BInP₂ (P4̄m2) by PET-MAD-S 1.6 (machine-learned potential) => formation energy from the elements -0.04 eV atom⁻¹
BiAuPCl (R3m) by DFT-LDA (remark: doubtful: it includes the strain energy of another functional's geometry) => formation energy from the elements -0.08 eV atom⁻¹
BiBa₄Sb (I4mm), 1 + 1 superlattice by r2SCAN meta-GGA => formation energy from the elements -1.04 eV atom⁻¹
NaMgAs (P4/nmm) by DFT (PBE) (remark: doubtful: it includes the strain energy of another functional's geometry) => formation energy from the elements -0.64 eV atom⁻¹
GaIn₂AsPSb (Pm), 1 + 1 superlattice by PET-OMat-S (machine-learned potential) => formation energy from the elements -0.15 eV atom⁻¹
indium monosulfide, two-dimensional (2D) nanosheet by SevenNet-l3i5+D3(BJ) (machine-learned potential) => formation energy from the elements -0.56 eV atom⁻¹
SnZrSe₂S₂ (Cmmm), 1 + 1 superlattice by DFT (PBE) (remark: doubtful: it includes the strain energy of another functional's geometry) => formation energy from the elements -0.74 eV atom⁻¹
SnPbF₂I₂ (P4mm) by DFT-LDA (remark: doubtful: it includes the strain energy of another functional's geometry) => formation energy from the elements -1.66 eV atom⁻¹
sodium oxide (Pn3̄m) by TPSS (remark: doubtful: it includes the strain energy of another functional's geometry) => formation energy from the elements -0.97 eV atom⁻¹; vs expt.: Na2O (C1 (antifluorite), Fm-3m): formation enthalpy -418 kJ/mol (298 K)
Pb2GeSn (P-4m2) by WC (remark: doubtful: it includes the strain energy of another functional's geometry) => formation energy from the elements 0.25 eV atom⁻¹
Mo₂TiHfCN₃ (P3m1), 1 + 1 superlattice by r2SCAN meta-GGA (remark: doubtful: it includes the strain energy of another functional's geometry) => formation energy from the elements -0.81 eV atom⁻¹
ordered Cd₀.₂₅Zn₀.₇₅S₀.₅Te₀.₅ (P3m1) by optB86b-vdW => formation energy from the elements -0.52 eV atom⁻¹
ordered In₀.₅Al₀.₂₅Ga₀.₂₅S₀.₂₅Se₀.₇₅ (P3m1), 2 + 2 superlattice by PBE+D3(BJ) => formation energy from the elements -0.56 eV atom⁻¹
TiGeSi (F222) by SevenNet-l3i5 (machine-learned potential) => formation energy from the elements -0.49 eV atom⁻¹
GeC₃ (P4̄m2) by DFT (PBE) => formation energy from the elements 0.83 eV atom⁻¹
Ag2CuAuPd2Sn2 (Pm), 1 + 1 superlattice by AM05 (remark: doubtful: it relaxed to a cell whose proportions differ from the given one's by over 8%) => formation energy from the elements -0.19 eV atom⁻¹
Sn₄CuAgCo₂ (P2/m) by PW91 (remark: doubtful: it includes the strain energy of another functional's geometry) => formation energy from the elements 0.01 eV atom⁻¹
ordered Ba₀.₅Sr₀.₅PtAl (Pmm2), 1 + 1 superlattice by r2SCAN meta-GGA (remark: doubtful: it includes the strain energy of another functional's geometry) => formation energy from the elements -0.82 eV atom⁻¹
YAgF₄ (R3̄m) by DFT (PBE) (remark: doubtful: it includes the strain energy of another functional's geometry) => formation energy from the elements -3.07 eV atom⁻¹
ordered Hf₀.₅Zr₀.₅SnS₃Se (P3m1), 2 + 2 superlattice by rev-vdW-DF2 (remark: doubtful: it includes the strain energy of another functional's geometry) => formation energy from the elements -0.98 eV atom⁻¹
PtCo₂Ir (C2/m) by SevenNet-0 (machine-learned potential) => formation energy from the elements 0.01 eV atom⁻¹
Pt₃As (I4/mmm) by vdW-DF-C09 (remark: doubtful: it includes the strain energy of another functional's geometry) => formation energy from the elements 0.02 eV atom⁻¹
CrFeCN (P-6m2), 3 + 3 superlattice by PET-OMat-S (machine-learned potential) => formation energy from the elements 0.04 eV atom⁻¹
silver gallium telluride (P3m1) by PET-MAD-S 1.6 (machine-learned potential) => formation energy from the elements -0.25 eV atom⁻¹; vs expt.: AgGaTe2 (I-42d): formation enthalpy -119.6 kJ/mol (298 K, EMF)
VTeSe, sheet by PBE+D3(BJ) => formation energy from the elements -0.37 eV atom⁻¹
cesium calcium chloride (P6₃/mmc) by BLYP (remark: doubtful: it includes the strain energy of another functional's geometry) => formation energy from the elements -2.54 eV atom⁻¹
ordered Ta₀.₅Nb₀.₅C (P6̄m2) by AM05 (remark: doubtful: it includes the strain energy of another functional's geometry) => formation energy from the elements -0.21 eV atom⁻¹
SnPbSeTe (P4/mmm) by SevenNet-l3i5 (machine-learned potential) => formation energy from the elements -0.39 eV atom⁻¹
Ir₄ZrCa (F4̄3m), 1 + 1 superlattice by PET-OMAD-S (machine-learned potential) => formation energy from the elements -0.54 eV atom⁻¹
Al₂CuS₄, two-dimensional (2D) nanosheet by r2SCAN+D3(BJ) (remark: doubtful: it includes the strain energy of another functional's geometry) => formation energy from the elements -0.88 eV atom⁻¹
MnP-type nickel germanide by vdW-DF-cx => formation energy from the elements -0.36 eV atom⁻¹
PtNiFe₄B₆ (Amm2), 1 + 1 superlattice by DFT (PBE) => formation energy from the elements -0.25 eV atom⁻¹